Simulation summary

Task: estimate the PET-OMat-S (machine-learned potential) result for tetragonal TaMnPd6 in #123.
Answer: elastic modulus C44 107.7 GPa, isotropic Poisson ratio (VRH) 0.295, longitudinal wave velocity of the polycrystalline aggregate 4.870 km/s, S-wave velocity of the polycrystalline material 2.626 km/s and ΘD (elastic) 351.4 K